Calculated properties

r2SCAN+rVV10 with HSE06 band edges run on R-3c AlF3(01-12) contacted by P4/nmm TaMoN(001) (remark: this method failed a lab check: a barrier's change between two metals on one substrate) finished: electron barrier = 3.74 eV, hole barrier = 7.01 eV
r2SCAN+rVV10 with HSE06 band edges run on P212121 BaGeO3(001) contacted by Fm-3m TiN(100) (remark: this method failed a lab check: a barrier's change between two metals on one substrate) finished: electron barrier = 0.0996 eV, hole barrier = 5.41 eV
r2SCAN with hybrid band edges run on amorphous Si0.8Hf0.2O2 on 4H-SiC (remark: a learned potential made the glass; this method failed a lab check: barrier for electrons) finished: electron barrier = 2.40 eV
r2SCAN+rVV10 with HSE06 band edges run on Fm-3m CaF2(110) contacted by P6/mmm TaB2(10-11) (remark: this method failed a lab check: a barrier's change between two metals on one substrate) finished: electron barrier = 3.03 eV, hole barrier = 6.46 eV
r2SCAN+rVV10 with HSE06 band edges run on I-4 Cu2ZnSnS4(100) contacted by Pnma PdSi(011) (remark: this method failed a lab check: a barrier's change between two metals on one substrate) finished: electron barrier = 0.541 eV, hole barrier = 0.789 eV
r2SCAN+rVV10 with HSE06 band edges run on C2/m Ca3V2O8(100) contacted by Pnma Cr3C2(001) (remark: this method failed a lab check: a barrier's change between two metals on one substrate) finished: electron barrier = 0.645 eV, hole barrier = 4.36 eV
r2SCAN+rVV10 with HSE06 band edges run on Fm-3m YH2(111) on Pna21 ZnSiN2(100) (remark: this method failed a lab check: a barrier's change between two metals on one substrate) finished: electron barrier = 1.74 eV, hole barrier = 3.14 eV
r2SCAN+rVV10 with HSE06 band edges run on Fm-3m MgO(100) contacted by Pm-3m Ni3Si(100), fit 2 (remark: this method failed a lab check: a barrier's change between two metals on one substrate) finished: electron barrier = 3.20 eV, hole barrier = 3.50 eV
r2SCAN+rVV10 with HSE06 band edges run on P4mm BaTiO3(100) contacted by P63/mmc NbSe2(0001) (remark: this method failed a lab check: a barrier's change between two metals on one substrate) finished: electron barrier = 2.65 eV, hole barrier = 0.635 eV
r2SCAN+rVV10 with HSE06 band edges run on P4mm BaTiO3(100) contacted by Fm-3m TiN(100) (remark: this method failed a lab check: a barrier's change between two metals on one substrate) finished: electron barrier = 0.0505 eV, hole barrier = 3.23 eV
r2SCAN+rVV10 with HSE06 band edges run on Ibam Ba2ZnBi2(010) contacted by P-3m1 Sb2Te(0001) (remark: this method failed a lab check: a barrier's change between two metals on one substrate) finished: electron barrier = 0.408 eV, hole barrier = -0.376 eV
r2SCAN+rVV10 with HSE06 band edges run on F-43m AlAs(110) contacted by Pm-3n Mo3Si(110) (remark: this method failed a lab check: a barrier's change between two metals on one substrate) finished: electron barrier = 0.828 eV, hole barrier = 1.15 eV
r2SCAN+rVV10 with HSE06 band edges run on single-layer PtSe2/Zn(0001) interface (remark: this method failed a lab check: a barrier's change between two contacts, against spectra) finished: electron barrier = 0.601 eV, hole barrier = 1.14 eV
r2SCAN+rVV10 with HSE06 band edges run on single-layer GeS/Sb(0001) interface (remark: this method failed a lab check: a barrier's change between two contacts, against spectra) finished: electron barrier = 1.14 eV, hole barrier = 1.26 eV
r2SCAN+rVV10 with HSE06 band edges run on P21/c TaON(11-1) contacted by R-3m Bi(01-12) (remark: this method failed a lab check: a barrier's change between two metals on one substrate) finished: electron barrier = 0.439 eV, hole barrier = 2.64 eV
r2SCAN+rVV10 with HSE06 band edges run on monolayer InSe on ZrSiTe (remark: this method failed a lab check: a barrier's change between two contacts, against spectra) finished: electron barrier = 0.855 eV, hole barrier = 1.56 eV
r2SCAN+rVV10 with HSE06 band edges run on ZnTiO3(0001)/Ni(111) interface finished: electron barrier = 2.03 eV
r2SCAN+rVV10 with HSE06 band edges run on Pt(001) on LiYF4(112) (scheelite structure) finished: electron barrier = 5.11 eV
r2SCAN+rVV10 with HSE06 band edges run on F-43m LiZnP(110) contacted by P63/mmc AuSn(10-11) (remark: this method failed a lab check: a barrier's change between two metals on one substrate) finished: electron barrier = 1.08 eV, hole barrier = 0.771 eV
r2SCAN+rVV10 with HSE06 band edges run on Pnma Mg2SiO4(100) contacted by P-6m2 WC(10-10) (remark: this method failed a lab check: a barrier's change between two metals on one substrate) finished: electron barrier = 4.83 eV, hole barrier = 1.95 eV
r2SCAN+rVV10 with HSE06 band edges run on Pnma BiCuS2(100) contacted by Cmcm TiSi2(010) (remark: this method failed a lab check: a barrier's change between two metals on one substrate) finished: electron barrier = 0.457 eV, hole barrier = 0.745 eV
r2SCAN+rVV10 with HSE06 band edges run on F-43m CdS(110) contacted by P6/mmm VB2(10-11) (remark: this method failed a lab check: a barrier's change between two metals on one substrate) finished: electron barrier = -0.347 eV, hole barrier = 2.46 eV
r2SCAN+rVV10 with HSE06 band edges run on K-terminated KMgF3(001)/Ni(001) interface finished: electron barrier = 5.53 eV
r2SCAN+rVV10 with HSE06 band edges run on Fm-3m BaSe(100) contacted by Im-3m Ta(100) (remark: this method failed a lab check: a barrier's change between two metals on one substrate) finished: electron barrier = 0.307 eV, hole barrier = 2.36 eV